crystal	symmetry	system	experimental value	functional	remark	result
Hf2Zr2TaS10	P-3m1	neutral O interstitial, 45-atom cell	-	HSE12	-	DOS near EF (about ±0.4 eV) 0.157 states/eV per atom
Si4PN3	C2/m	-	-	r2SCAN meta-GGA	-	heat of formation -0.51 eV/atom
Cr4SnS8	F-43m	(001)-oriented surface, film thickness 15.0 Å	-	DFT-LDA	-	DOS near EF (about ±0.2 eV) 0.306 states/eV per atom; spin polarisation in the vicinity of the Fermi level 73.00 %; largest on-site spin moment 2.865 μB
KPdH	Cmcm	(100)-oriented surface, film thickness 10.9 Å	-	HSE06 hybrid DFT	-	distance between the top and bottom atomic planes of the slab 8.047 angstrom; shortest interatomic distance d_min 1.722 angstrom
Sr2GeO4	P2_1/m	(010)-oriented surface, film thickness 14.6 Å	-	SevenNet-l3i5 (machine-learned potential)	-	surface formation energy 0.51 J/m²
Ti2AlC MAX phase	-	point defect Cl_C, 1 out of 8	-	PBEsol+DMFT	-	maximum long-time d-shell magnetic moment in the paramagnetic phase 0.129 μB; largest instantaneous d-shell magnetic moment 1.605 μB
BeHgZn3Te5	Imm2	(100)-oriented surface, film thickness 6.4 Å	-	N12	doubtful: it includes the strain energy of another functional's geometry	surface formation energy 0.22 J/m²
Sc2PdCu2	I4/mmm	(101)-oriented surface, film thickness 9.6 Å	-	r²SCAN+SOC	-	DOS near EF (about ±0.2 eV) 0.661 states/eV per atom
rhombohedral KNbO3	R3m	Ga substituting for Nb, 1 in 9	-	r2SCAN meta-GGA	-	a 5.661 angstrom; c-axis lattice parameter 6.926 angstrom; average distance from the dopant site to its 6 nearest neighbors 2.005 angstrom; relative change in mean atomic volume -1.513 %
CdZn3Se2Te2	P3m1	-	-	Stillinger-Weber (force field)	-	V/N 26.7 Å³/atom
Mg2Cd3S3Te2	R3m	(11-20)-oriented surface, film thickness 6.4 Å	-	sX-LDA	-	ionization potential (IP) 6.07 eV
Ta2S5	C2/c	-	-	GW (G₀W₀@PBE)	-	theoretical band gap 1.00 eV
Sc2NiAg	P4/mmm	(110)-oriented surface, film thickness 9.0 Å	-	r²SCAN+rVV10	-	DOS near EF (about ±0.2 eV) 0.833 states/eV per atom
Pt2Ni2GeSi	P4mm	neutral point defect V_Si, 24-atom simulation cell	-	HISS	-	DOS near EF (about ±0.4 eV) 0.272 states/eV per atom
TiPdNiSn	F-43m	neutral point defect Ni_Pd, relative to the pure elements, supercell of 32 atoms	-	DFT (PBEsol)	-	energy of formation 0.19 eV
LaPtGeSi	P2_1/m	(010)-oriented surface, film thickness 13.0 Å	-	r2SCAN meta-GGA	-	mean NN distance 2.638 angstrom; distance between the top and bottom atomic planes of the slab 10.98 angstrom; shortest interatomic distance d_min 2.368 angstrom
Ca2LaBiO6	R-3	(11-20) surface, 9.0 Å film	-	r2SCAN meta-GGA	-	electron affinity 3.75 eV
InGa2AsSb2	Imm2	(100) surface, 8.6 Å film	-	DFT (PBEsol)	-	ionization potential (IP) 4.76 eV
CaLaRh2	P4/mmm	neutral point defect V_La, 32-atom simulation cell	-	HSE06 hybrid DFT	-	DOS near EF (about ±0.4 eV) 0.363 states/eV per atom
Ir4SbAs3S4	R3	-	-	HSE06 hybrid DFT	-	V/N 16.7 Å³/atom
Cd2HgZn3Se6	Cm	S substituting for Se (next to 1 Cd, 2 Hg and 1 Zn), 1 in 18	-	PET-OMat-S (machine-learned potential)	-	energy of substitution -0.02 eV
Ga6AlP3As4	Imm2	neutral As-on-P antisite (site 3 of 3), 28-atom cell	-	HSE06 hybrid DFT	-	theoretical largest energy gap near the Fermi level 2.002 eV; theoretical HOMO-LUMO gap 2.002 eV
MnAl	Pm-3m	-	MnAl (τ, P4/mmm): ordered moment 1.94 μB (for Mn)	DFT (PBEsol)	-	DOS near EF (about ±0.4 eV) 0.975 states/eV per atom; spin polarisation in the vicinity of the Fermi level -76.43 %; largest on-site spin moment 1.847 μB
MnAl2Si	P6_3/mmc	point defect Zn_Al, 1 out of 16	-	HISS	-	DOS near EF (about ±0.4 eV) 0.304 states/eV per atom
Ba2Sr2Se3Te	Pmmm	-	-	DFT-LDA	-	V/N 33.5 Å³/atom
Ti2MnIr2CuGa2	P-4m2	Sn substituting for Ga, 1 in 8	-	HSE06 hybrid DFT	-	DOS near EF (about ±0.4 eV) 0.250 states/eV per atom
CrGe2F6	P-1	-	-	r²SCAN+rVV10	-	net magnetic moment μ 0.44 μ_B/atom
Zr4NbC4	I4/m	(001) surface, 9.3 Å film	-	PET-OMat-S (machine-learned potential)	-	surface formation energy 1.57 J/m²
Nb8C3N5	Amm2	point defect Cl_C (site 2 of 3), 1 out of 6	-	DFT (PBEsol)	-	DOS near EF (about ±0.4 eV) 0.338 states/eV per atom
GeSi11	P31m	Al substituting for Si (site 5 of 5), 1 in 66	-	r²SCAN+SOC	doubtful	energy of substitution 0.63 eV
AuInSn	P63mc	neutral Sn vacancy, 24-atom cell	-	TM	-	DOS near EF (about ±0.4 eV) 0.433 states/eV per atom
CaCu2GeS4	I-42m	P substituting for S, 1 in 16	-	DFT (PBEsol)	-	energy of substitution 1.54 eV